LAK on r2SCAN geometries run on InGaZnO₄ (amorphous, quench rate = 270 K/ps), O atom (bonded to 1 In, 1 Ga and 1 Zn; 2.57 Å from the defect) at an O vacancy holding one H (charge -1; as H on metal; the missing O was bonded to 2 In, 1 Ga and 1 Zn; nearest metals Ga at 1.8 Å, Zn at 1.9 Å, In at 2.3 Å, In at 3.5 Å and In at 3.6 Å) (remark: such values missed their lab check; a learned potential made the glass; metals trap two of the electrons, and in HSE06 such forms are almost never as stable as charge +1; includes a lasting rearrangement of the glass) finished: electric quadrupole coupling constant C_Q of the O-17 nucleus = 4.70 MHz